With DFT-PBEsol, we obtain for orthorhombic Cd5Se3Te2 (Imm2) a ΔEf of -0.48 eV/atom.

Calculations on a laurionite-type BaHOCl(010) slab (thickness t = 11.9 Å) with HSE12 yield a calculated direct band gap of 6.084 eV.

Calculations on neutral Pu on the Sr site in rhombohedral PuSrO4 (R-3m) (24-atom supercell) with DFT (r2SCAN) (remark: doubtful) yield a density of electronic states g(E) within roughly 0.4 eV on either side of the Fermi level of 0.502 states/eV per atom and a spin polarisation in the vicinity of the Fermi level of 99.74 %.

Calculations on the (100) surface of NiZrP2 (P4/nmm) (5.4 Å film) with AM05 yield a density of electronic states g(E) within roughly 0.2 eV on either side of the Fermi level of 0.627 states/eV per atom.